Computed values

Within harmonic transition-state theory on RPBE//rev-vdW-DF2, Zn(C$_{2}$H$_{5}$)Cl* → ZnCl* + C$_{2}$H$_{5}$* on Ru(0001) (remark: only an estimate, as no saddle converged; a reactant or product has no intact minimum) is found to have a log10 of the reverse rate constant in s⁻¹ at 300 °C, per site at unit coverages of 1.2.
Within harmonic transition-state theory on rev-vdW-DF2, the reaction Rh(Me-amd)(CO)2* → Rh(CH3NC(CH3)NCH2)(CO)2* + H* on Rh(111) (Me-amd: N,N'-dimethylacetamidinate) (remark: this method missed its lab check on barriers; a bond is so stretched that an adsorbate may be little more than its pieces; a ligand is bound by another atom than usual) is found to have a log10 of the reverse rate constant in s⁻¹ at 300 °C, per site at unit coverages of 6.3.
Within harmonic transition-state theory on rev-vdW-DF2, the elementary step SiH$_{3}$OC(CH$_{3}$)(CHC(CH$_{3}$)(O))(ads) → acac(ads) + SiH$_{3}$(ads) on the Cu(111) surface (acac: acetylacetonate) (remark: this method missed its lab check on barriers; it probably has a faster way to split) is found to have a log10 of the reverse rate constant in s⁻¹ at 300 °C, per site at unit coverages of 7.7 and a log10 of the reaction probability per gas-surface collision at 300 °C of -3.0.
H loss from Ta(NH$_{2}$)F$_{5}$* to give Ta(NH)F$_{5}$* and H* on the N-terminated (10$\bar{1}$1) facet of epsilon-TaN was studied in harmonic transition-state theory on rev-vdW-DF2 (remark: this method missed its lab check on barriers; the barrier may be far too high, as the path may not begin at the reactant's lowest pose; further bonds break past the saddle), where its log10 of the reverse rate constant in s⁻¹ at 300 °C, per site at unit coverages equals -11.6.
Within harmonic transition-state theory on rev-vdW-DF2, splitting of SiICH$_{2}$CHCH$_{2}$* into CH$_{2}$CHCH$_{2}$* + SiI* on the mixed nickel/silicon-terminated NiSi(111) surface (remark: this method missed its lab check on barriers) is found to have a log10 of the reverse rate constant in s⁻¹ at 300 °C, per site at unit coverages of -0.4.
the reaction Al(Me-amd)Cl2* → AlCl2* + Me-amd* on Al/Ir-terminated IrAl(110) (Me-amd: N,N'-dimethylacetamidinate) was studied in harmonic transition-state theory on RPBE//rev-vdW-DF2 (remark: a lower minimum than the products' lies just after the saddle), where its log10 of the reverse rate constant in s⁻¹ at 300 °C, per site at unit coverages equals 10.8.
Within harmonic transition-state theory on r²SCAN+rVV10//rev-vdW-DF2, CH$_{3}$OH* + O* → CH$_{3}$O* + OH* on Mo(321) (remark: the same calculation in rev-vdW-DF2 missed its lab check on barriers; no saddle was found on the path) is found to have a log10 of the reverse rate constant in s⁻¹ at 300 °C, per site at unit coverages of 4.0.
Within harmonic transition-state theory on r²SCAN+rVV10//rev-vdW-DF2, the reaction WOCl4* → WOCl3* + Cl* on W(110) (remark: the same calculation in rev-vdW-DF2 missed its lab check on barriers; it probably has a faster way to split; no saddle, as the path falls straight to the products) is found to have a log10 of the reverse rate constant in s⁻¹ at 300 °C, per site at unit coverages of 1.9 and a log10 of the reaction probability per gas-surface collision at 300 °C of 0.0.
the reaction Al(CH3CH(CH2)CH3)3* → Al(CH3CH(CH2)CH3)2* + CH3CH(CH2)CH3* on Al-terminated RuAl(100) was studied in harmonic transition-state theory on RPBE//rev-vdW-DF2, where its log10 of the reverse rate constant in s⁻¹ at 300 °C, per site at unit coverages equals 7.6 and its log10 of the reaction probability per gas-surface collision at 300 °C equals -11.0.
dissociation of adsorbed HF into F* and H* on Ir(111) at a F precoverage of 7.8 nm⁻² (1.03 nm² cell) was studied in harmonic transition-state theory on RPBE//rev-vdW-DF2 (remark: only an estimate, as no saddle converged; may be too fast, as any rise to the separated fragments isn't counted; a reactant or product has no intact minimum), where its log10 of the reverse rate constant in s⁻¹ at 300 °C, per site at unit coverages equals 8.2.
the splitting of cyclo[C(CH$_{3}$)(SiCl$_{2}$)CHCHCHCH] into cyclo[C(CH$_{3}$)(SiCl)CHCHCHCH] and atomic chlorine on silicon-terminated PtSi(011) (all species adsorbed, axes b < a < c) was studied in harmonic transition-state theory on optB88-vdW//rev-vdW-DF2 (remark: the same calculation in rev-vdW-DF2 missed its lab check on barriers; the surface itself rearranges), where its log10 of the reverse rate constant in s⁻¹ at 300 °C, per site at unit coverages equals 7.8.
Within harmonic transition-state theory on rev-vdW-DF2, MoO$_{2}$I(a) → MoOI(a) + O(a) on the Si-terminated (112) face of the tetragonal polymorph of MoSi$_{2}$ (remark: this method missed its lab check on barriers; only an estimate, as no saddle converged) is found to have a log10 of the reverse rate constant in s⁻¹ at 300 °C, per site at unit coverages of 6.9.
Within harmonic transition-state theory on optB88-vdW//rev-vdW-DF2, the reaction Co(tmeda)(C2H4)Cl* → Co(tmeda)Cl* + C2H4* on Al/Co-terminated CoAl(110) (tmeda: tetramethylethylenediamine) (remark: the same calculation in rev-vdW-DF2 missed its lab check on barriers) is found to have a log10 of the reverse rate constant in s⁻¹ at 300 °C, per site at unit coverages of 3.7.
Within harmonic transition-state theory on r²SCAN+rVV10//rev-vdW-DF2, bond scission in Mo(NH$_{3}$)Br$_{2}$* to give MoBr$_{2}$* and NH$_{3}$* on a β-Mo$_{2}$N(001) slab terminated by Mo and N atoms (remark: the same calculation in rev-vdW-DF2 missed its lab check on barriers; the program warned about an electronic state) is found to have a log10 of the reverse rate constant in s⁻¹ at 300 °C, per site at unit coverages of 6.0.
the reaction Cu(cyclo[CH2CH2CHCHCH2CHCHCH])* → Cu* + cyclo[CH2CH2CHCHCH2CHCHCH]* on Al-terminated θ-CuAl2(001) was studied in harmonic transition-state theory on RPBE//rev-vdW-DF2 (remark: the surface itself rearranges; the saddle has no imaginary mode on a rigid slab), where its log10 of the reverse rate constant in s⁻¹ at 300 °C, per site at unit coverages equals 10.3.
Cl loss from SiH$_{2}$Cl$_{2}$* to form SiH$_{2}$Cl* and Cl* on the Si-terminated (111) facet of C54-type TiSi$_{2}$ already bearing 17.6 Ti adatoms per nm² (1.36 nm² cell) was studied in harmonic transition-state theory on RPBE//rev-vdW-DF2 (remark: the program warned about an electronic state; an adsorbed state may be short-lived; no saddle, as the path falls straight to the products; may be too fast, as any rise to the separated fragments isn't counted; a reactant or product has no intact minimum; further bonds break past the saddle), where its log10 of the reverse rate constant in s⁻¹ at 300 °C, per site at unit coverages equals -19.6.
the surface step NH$_{3}$* + Br* ⟶ NH$_{2}$* + HBr* on Al$_{3}$Ta(110) terminated by Al was studied in harmonic transition-state theory on rev-vdW-DF2 (remark: this method missed its lab check on barriers), where its log10 of the reverse rate constant in s⁻¹ at 300 °C, per site at unit coverages equals 9.4.
the conversion of NH$_{3}$* + F* into NH$_{2}$* + HF* on the Si-terminated IrSi(011) slab (bulk cell with b < a < c) was studied in harmonic transition-state theory on rev-vdW-DF2 (remark: this method missed its lab check on barriers; a lower minimum than the products' lies just after the saddle; no saddle was found on the path), where its log10 of the reverse rate constant in s⁻¹ at 300 °C, per site at unit coverages equals 11.8.
the surface reaction Ti(CH$_{3}$CH(CH$_{2}$)CH$_{3}$)Br$_{3}$(ads) → TiBr$_{3}$(ads) + CH$_{3}$CH(CH$_{2}$)CH$_{3}$(ads) on Al-terminated Al$_{3}$Ti(110) was studied in harmonic transition-state theory on RPBE//rev-vdW-DF2 (remark: the program warned about an electronic state), where its log10 of the reverse rate constant in s⁻¹ at 300 °C, per site at unit coverages equals 6.6.
loss of a C atom from CHC* to the Si-terminated CoSi$_{2}$(111) surface, leaving CH* + C* was studied in harmonic transition-state theory on optB88-vdW//rev-vdW-DF2 (remark: the same calculation in rev-vdW-DF2 missed its lab check on barriers; the surface itself rearranges), where its log10 of the reverse rate constant in s⁻¹ at 300 °C, per site at unit coverages equals 9.7.
Within harmonic transition-state theory on RPBE//rev-vdW-DF2, loss of one H atom from adsorbed SiH$_{3}$N(CH$_{3}$)$_{2}$ to the surface, forming SiH$_{2}$N(CH$_{3}$)$_{2}$* and H*, on Si-terminated NiSi$_{2}$(111) is found to have a log10 of the reverse rate constant in s⁻¹ at 300 °C, per site at unit coverages of 5.7 and a log10 of the reaction probability per gas-surface collision at 300 °C of -10.8.
Within harmonic transition-state theory on RPBE//rev-vdW-DF2, the reaction CH3C(CH2)CH3* → CH3CCH3* + CH2* on Si-terminated tetragonal WSi2(112) (remark: the surface itself rearranges) is found to have a log10 of the reverse rate constant in s⁻¹ at 300 °C, per site at unit coverages of 3.3.
the splitting of surface-bound C$_{2}$H$_{4}$ into surface-bound CH$_{2}$CH and H on the Al/Sc-terminated (111) face of Al$_{3}$Sc already carrying 13.8 adsorbed nitrogen atoms per square nanometer (1.16 nm² cell) was studied in harmonic transition-state theory on optB88-vdW//rev-vdW-DF2 (remark: the same calculation in rev-vdW-DF2 missed its lab check on clean surfaces' barriers; the surface itself rearranges; the layer rearranges into a higher form than its reference, and a lower one may exist; the layer rearranges into a lower form than its reference; the layer has a lower arrangement that the search missed; the barrier may be too high, as the path starts above the reactants' lowest state; counts from the reactant's rearranged layer; the top may be too high, as its layer is in a higher form than the reactant's; the layer is metastable), where its log10 of the reverse rate constant in s⁻¹ at 300 °C, per site at unit coverages equals -7.3.
the decomposition of surface-bound Nb(CH$_{3}$O)$_{4}$ to surface-bound Nb(CH$_{3}$O)$_{3}$ and CH$_{3}$O on silicon-terminated NbSi$_{2}$(10$\bar{1}$2) was studied in harmonic transition-state theory on rev-vdW-DF2 (remark: this method missed its lab check on barriers; no saddle was found on the path), where its log10 of the reverse rate constant in s⁻¹ at 300 °C, per site at unit coverages equals 7.8.